{"formula": "LaAuN", "sg": "P4/nmm, No. 129", "case": "(100) surface, 3.6 Å thick", "xc": "PBEsol", "remark": "doubtful", "density of states within about 0.2 eV of the Fermi level [states/eV per atom]": 0.258}